Computed values

With DFT-PBEsol, we obtain for orthorhombic Ir2 Nb1 Sb2 Y1 (space group Pmn2₁) an energy of formation of -0.8 eV per atom. With HSE06@PBE, we obtain for monoclinic Hg1 K1 Se1 (space group C2/m) a computed smallest direct gap of 1.433 eV. Calculations on trigonal Ba3 Ga3 O14 Sb1 Si2 (space group P321) with revTPSS (remark: doubtful: it includes the strain energy of another functional's geometry) yield an energy of formation of -2.5 eV per atom. Calculations on orthorhombic Ni2 Te1 (space group Cmcm) with vdW-DF2 yield a computed band gap of 0.0 eV. Calculations on AgInTe2 (space group I-42d) with TM yield an energy of formation of -0.2 eV per atom. As measured, it has a formation enthalpy of -123 kJ/mol. With DFT-r2SCAN, we obtain for LaMoO4 (space group I41/amd) a largest spin moment on one atom of 0.738 μB. Calculations on tetragonal Ag1 Pt5 Se1 (space group P4/mmm) with DFT-PBEsol yield a volume of 16 Å³ per atom. With AM05, we obtain for GeO2 (space group I4/m) a hole mass (harmonic mean over directions) of 4.342 m_e. With rev-vdW-DF2, we obtain for triclinic P1 Sb1 Se4 (space group P1̄) a mean electron mass of 0.27 electron masses. Calculations on tetragonal Co2 Cr1 N1 Pt1 (space group P4/mmm) with DFT-HSE06 yield a net moment of 1.3 μB per atom. With MACE-MPA-0 (machine-learned potential), we obtain for tetragonal Ag1 Cu2 Ga1 Te4 (space group I4̄2m) (remark: without LO-TO splitting) a top optical phonon of 177 cm⁻¹. Calculations on rhombohedral H1 S2 Sb1 (space group R3m) with HSE06+D3(BJ) yield a volume of 15 Å³ per atom.